hexagonal MgB<sub>2</sub> by r2SCAN => DOS near E<sub>F</sub> (about ±0.2 eV) 0.218 states/eV per atom, mean Fermi velocity ⟨v<sub>F</sub>⟩ 8.757 10⁵ m/s
tetragonal Zn<sub>4</sub>HfSiO<sub>8</sub> (space group I-4) by MACE-MPA-0 (machine-learned potential) => C<sub>44</sub> 36.33 GPa, ν<sub>VRH</sub> 0.377, isotropic aggregate V<sub>P</sub> 5.046 km/s, polycrystalline shear wave velocity 2.246 km/s, Debye temperature (elastic) 321.6 K
orthorhombic WMnCo<sub>2</sub>P<sub>2</sub> (space group Pmn2<sub>1</sub>), biaxial ε<sub>∥</sub> = +1%, (100) plane by PBEsol => magnetic moment 0.6 Bohr magnetons per atom
BiSbSeTe2, sheet by PBEsol (remark: doubtful) => ionization energy 5.0 eV
Ga4SeS3 (space group P3m1), -1.6% biaxial strain in the (0001) plane by r2SCAN+D3(BJ) => atomic volume 22 A^3/atom
In3PAs2 (space group Imm2) by PBE (remark: doubtful) => Debye temperature (elastic) 247.4 K
SnSiC2 (space group P63mc), -1.5% uniaxial strain along [11-20] by HSE06@PBE => calculated lowest direct band-gap energy E<sub>dir</sub> 3.298 eV
monoclinic PdPt<sub>2</sub>Co<sub>3</sub>O<sub>6</sub> (space group C2/m), biaxial ε<sub>∥</sub> = -1.2%, (001) plane by PBEsol => atomic volume 10 A^3/atom